Calculated properties

Compound, System, Method, Remark, Isotropic ⁶⁹Ga hyperfine coupling a [MHz], Axial ⁶⁹Ga hyperfine coupling b (A∥ = a + 2b) [MHz]
GaN, "Ca–Li complex (Ca(Ga)–Li(i)), charge +1, spin 1/2, about Cs symmetry, nucleus: Ga with 4 N at 1.93 to 1.95 Å, 4.6 Å from the atom with the most spin, mean of 2 alike", r2SCAN on HSE06 geometries, the isotropic part lacks core polarization; in a test radical the isotropic part was over 25% off the all-electron value, -9.54, 3.75